Calculated properties

CsHO (Cmc2$_1$) by HSE06+BSE -> refractive index at λ = 589 nm from the Bethe–Salpeter equation 1.788
ScGeTe$_3$ (P2$_1$/m) by r²SCAN+rVV10 -> average layer-to-layer distance 10.24 angstrom
ordered In$_{0.2}$Ga$_{0.8}$As$_{0.2}$Sb$_{0.8}$ (Cm) by HSE -> calculated band gap 0.44 eV
MnSnSe$_4$ (C2/m), 2D form, 2L by r²SCAN -> net magnetization 0.50 μB/atom